First-principles data

| Compound | Symmetry | Functional | Electron band mass [mₑ] |
|---|---|---|---|
| LiBS2 | I-42d | r2SCAN | 0.42 |